DFT results

1. Cs3Bi2Cl9 (P-3m1, No. 164): r²SCAN+rVV10 volume 33.0 Å³ per atom
2. BaAg2As2 (I4/mmm, No. 139), (103) surface: DFT (PBE) work function 3.55 eV
3. NaLuO2 (I41/amd, No. 141): DFT (r2SCAN) net moment 0.00 μB per atom
4. NaReN2 (P63/mmc, No. 194), start: r²SCAN: GW (G₀W₀@r²SCAN) calculated band gap 1.00 eV
5. La2PBr2 (P-3m1, No. 164): vdW-DF3-opt2 density 5.03 g/cm³, energy above competing phases -12 meV/atom, states at Fermi level 0.35 per eV per atom
6. RbSiN2H (Pca21, No. 29), plane: (0 1 0), along: 1 0 0: r²SCAN+rVV10 ideal shear strength 2 GPa, shear strain at the peak stress 10 %
7. La2Ni2In (Cmmm, No. 65): DFT (r2SCAN) energy of formation -0.45 eV per atom
8. LuZrPd2 (P4/nmm, No. 129), species: H2: DFT (r2SCAN) energy given off on taking up H2 1.63 eV per molecule, mass that the first step takes up as H2 0.14 %
9. Cs2Pt3Ge4 (Ibam, No. 72), (001) surface: r²SCAN+rVV10 work function 1.15 eV
10. CeHfRe4 (P-3m1): DFT (PBE) density 16.16 g/cm³, energy above competing phases 10 meV/atom, cohesive energy 7.24 eV/atom, states at Fermi level 1.01 per eV per atom
11. HfPd2Au (Pmmn): DFT (r2SCAN) density 14.77 g/cm³, cohesive energy 5.24 eV/atom, states at Fermi level 0.387 per eV per atom
12. Zr solute in Cu under −0.8 GPa at T = 300 °C: LDA (remark: positive pressure is hydrostatic tension) solute-vacancy binding energy 0.457 eV, solute's relaxation volume 11.5 Å³, attempt frequency 4.95 THz, log10 of the solute's D in cm²/s -17.08
13. homoepitaxial growth of Rh on Rh(100) at 700 K with a flux of 10 ML s⁻¹: PBE hop and exchange barriers with kinetic Monte Carlo atoms swapped into the seed 0.0 %
14. CaPtF6 (R-3, No. 148): DFT (r2SCAN) net moment 0.00 μB per atom
15. TlInO2Cl2 (P2/c, No. 13): hybrid DFT (HSE06) calculated least direct gap 2.68 eV
16. LiOH (R3m): DFT (r2SCAN) net moment 0.00 μB per atom